[r2SCAN+U] Ni2ScSbO6 (R3): Ni-projected spin moment magnitude from a calculation with spin-orbit coupling = 1.68 Bohr magnetons
[r²SCAN] BaInBF6 (P1): G = 11.9 GPa, E-modulus = 30.6 GPa, Poisson ratio (ν) = 0.29, mass density = 4.34 g/cm³, B = 21.1 GPa, universal anisotropy = 1.6